Calculated properties

We ran HSE06 hybrid DFT on a Zr atom (bonded to 6 O at 1.97 to 2.25 Å; 2.4 Å from the defect's centre; 1.1 Å into the orthorhombic Hf0.5Zr0.5O2 from the interface) at an O vacancy (charge +2; 0.3 Å into the orthorhombic Hf0.5Zr0.5O2 from the interface) in a stack of o-Hf₀.₅Zr₀.₅O₂(100) on a-SiO₂ (remark: one small model of the interface; the alloy is an ordered stand-in; includes a wider rearrangement of the stack; atoms move off their sites; the defect has rebonded away from its first site) and found that its zirconium partial atomic charge (IAO scheme, ground state) is 1.67 e.